At the PBEsol+DMFT level, Co2PtRh in #119 shows a largest paramagnetic-state d-shell local moment at long times of 1.123 Bohr magnetons, a largest instantaneous d-shell moment m_inst of 1.763 Bohr magnetons and a quasiparticle mass enhancement factor m*/m_b of 2.506. At the r2SCAN level, AuCo2S4 in #141 shows a cell parameter a of 6.832 angstrom and a length of lattice vector c of 9.667 angstrom.